Simulation summary

According to B2GP-PLYP-D3(BJ)//ωB97X-D3(BJ), the gas-phase dissociative ionization e⁻ + GeEtCl → GeEt + Cl⁺ + 2 e⁻ (remark: not checked against measurements) has a thermodynamic threshold energy at 0 K of 17.03 eV.